Computed values

r2SCAN meta-GGA run on GaSbTe(001) surface (Pnma) finished: ionization energy = 5.42 eV
r2SCAN meta-GGA run on SrMgB2O5 (C2/c), (110) surface finished: ionization energy = 6.10 eV
r2SCAN meta-GGA run on BaZnH4(001) surface (Pnma) finished: ionization energy = 5.30 eV
r2SCAN meta-GGA run on KNb2O5(001) surface (Pnma) finished: ionization energy = 2.39 eV
r2SCAN+rVV10 run on Ba2BiAlO6(311) surface (Fm-3m) finished: ionization energy = 4.46 eV
r2SCAN+rVV10 run on TlIn2F7(001) surface (C2/m) finished: ionization energy = 7.78 eV
r2SCAN+rVV10 run on Rb3BAs2 (C2/c), (11-1) surface finished: ionization energy = 2.25 eV
r2SCAN meta-GGA run on Al2TeO6(011) surface (Pnma) finished: ionization energy = 8.17 eV
r2SCAN meta-GGA run on KAlO(TeO3) (Cmc2_1), (010) surface finished: ionization energy = 5.16 eV
r2SCAN meta-GGA run on Ba6Sc2Ti4O17 (P63/mmc), (0001) surface finished: ionization energy = 5.49 eV
r2SCAN+rVV10 run on Cd6Si2As5I5(001) surface (C2) finished: ionization energy = 6.35 eV
r2SCAN meta-GGA run on MgTe(100) surface (P4_2/mnm) finished: ionization energy = 6.15 eV
r2SCAN meta-GGA run on MgSe(150) surface (Cmcm) finished: ionization energy = 5.57 eV
r2SCAN+rVV10 run on CsTh2As2P(0001) surface (P-3m1) finished: ionization energy = 1.67 eV
r2SCAN meta-GGA run on LiGdH2O(001) surface (Pnma) finished: ionization energy = 4.99 eV
r2SCAN+rVV10 run on Ca2Ag2Bi2Ge2(OH)2Se7(001) surface (P2_1/m) finished: ionization energy = 1.42 eV